DFT results

optB86b-vdW on r2SCAN geometries run on RuSi [Pm-3m], interstitial Ge (remark: not checked against measurements; it pushes an atom of Si off its site) finished: heat of solution of Ge from bulk germanium = 6.96 eV
DD-PBE0 on r2SCAN geometries run on isolated Ni atom dissolved in low-density a-SiO2, charge +1, Fermi level at mid-gap, mean over cells' lowest sites (remark: not checked against measurements; the glass is a bond-switching model) finished: formation energy with μ_Ni set to the energy of an isolated Ni atom = -2.11 eV